DFT (r2SCAN) gives Sr₂Pd [Pnma] a C44 of 14.1 GPa, a C55 of 7.0 GPa and a C66 of 18.8 GPa.

DFT (r2SCAN) gives In₃TaO₇ [P-1] a C44 of 55.8 GPa, a C55 of 77.4 GPa, a C66 of 66.7 GPa, a C14 of 6.5 GPa, a C15 of 15.5 GPa and a C16 of 20.2 GPa.

DFT (r2SCAN) gives YNiPt₂ [P4/mmm] a C11 of 241 GPa, a C12 of 118 GPa, a C13 of 131 GPa, a C33 of 258 GPa, a C44 of 82.9 GPa and a C66 of 96.5 GPa.

DFT (r2SCAN) predicts that MgZr2Au [P4mm] has a C11 of 141 GPa, a C12 of 37.5 GPa, a C13 of 70.7 GPa, a C33 of 118 GPa, a C44 of 64.2 GPa and a C66 of 32.8 GPa.

DFT (r2SCAN) gives SrRu₂Ge₂B [P4/mmm] a C11 of 330 GPa, a C12 of 97.7 GPa, a C13 of 49.5 GPa, a C33 of 178 GPa, a C44 of 69.0 GPa and a C66 of 115 GPa.

DFT (r2SCAN) gives La₂MnCuAs₂O₂ [P-4m2] a C11 of 160 GPa, a C12 of 46.0 GPa, a C13 of 58.8 GPa, a C33 of 88.6 GPa, a C44 of 40.2 GPa and a C66 of 53.0 GPa.

DFT (r2SCAN) gives Ag₂Cu(NO₃)₄ [P-1] a C11 of 42.8 GPa, a C12 of 13.3 GPa, a C13 of 28.1 GPa, a C22 of 22.6 GPa, a C23 of 23.4 GPa and a C33 of 41.7 GPa.

DFT (r2SCAN) gives Sc₆Ge₂Se₃S [C2/m] a C11 of 185 GPa, a C12 of 33.8 GPa, a C13 of 36.2 GPa, a C22 of 158 GPa, a C23 of 66.6 GPa and a C33 of 153 GPa.

DFT (r2SCAN) gives ThPt₂B₂C [I4/mmm] a C11 of 338 GPa, a C12 of 210 GPa, a C13 of 145 GPa, a C33 of 396 GPa, a C44 of 86.6 GPa and a C66 of 170 GPa.

r2SCAN+rVV10 predicts that Sr₂Au₂Bi₃ [C2/m] has a C46 of -1.9 GPa.

DFT (r2SCAN) predicts that YRu₂GaC [Cmcm] has a C11 of 204 GPa, a C12 of 130 GPa, a C13 of 146 GPa, a C22 of 285 GPa, a C23 of 118 GPa and a C33 of 245 GPa.

DFT (r2SCAN) predicts that La₂CoSn₂ [C2/m] has a C44 of 49.2 GPa, a C55 of 21.5 GPa, a C66 of 38.5 GPa, a C15 of -10.5 GPa, a C25 of -6.8 GPa and a C35 of -22.5 GPa.

r2SCAN+U predicts that Sr₂CoReO₆ [P2₁/c] has a C11 of 231 GPa, a C12 of 102 GPa, a C13 of 125 GPa, a C22 of 220 GPa, a C23 of 112 GPa and a C33 of 203 GPa.

r2SCAN+rVV10 predicts that BaYAgS₃ [C2/m] has a C11 of 107 GPa, a C12 of 36.1 GPa, a C13 of 41.6 GPa, a C22 of 112 GPa, a C23 of 48.8 GPa and a C33 of 103 GPa.

r2SCAN+U predicts that Sc₂CrSbO₈ [Cmmm] has a C44 of 69.2 GPa, a C55 of 147 GPa and a C66 of 40.6 GPa.

DFT (r2SCAN) predicts that Au₃Zn₂Al₂ [C2/m] has a C44 of 34.6 GPa, a C55 of 30.9 GPa, a C66 of 43.2 GPa, a C15 of 30.8 GPa, a C25 of -16.2 GPa and a C35 of 0.8 GPa.